Computed values

- β-Si3N4 [P63/m], Si on N's site next to a vacancy of N, charge -1, spin 1/2, on the N site with 3 Si at a mean 1.74 Å and the N site with 3 Si at a mean 1.74 Å, about C1 symmetry: r2SCAN on HSE06 geometries (remark: this charge is never the stable one) net spin on all the N atoms 0.25 electrons, net spin on all the Si atoms 0.75 electrons